Simulation summary

Task: estimate the HSE06 ΔSCF on r2SCAN geometries result for a Zn atom (neighbours O at 1.89, 1.93, 2.16 and 2.24 Å; nearest metal Ga at 2.70 Å; 2.95 Å from the defect) at an O vacancy (charge +2; the missing O was bonded to 1 In, 1 Ga and 1 Zn; nearest metals In at 2.5 Å, Zn at 2.7 Å, Ga at 2.8 Å, Zn at 3.0 Å and In at 3.1 Å) in amorphous InGaZnO4 with a low mass density of 5.24 g cm⁻³ (remark: not checked against measurements; a learned potential made the glass; without the cell's charged background, about 0.2 eV higher per unit of positive charge).
Answer: core-level Zn 2p binding-energy shift (relative to its element's mean in the defect-free film) 1.12 eV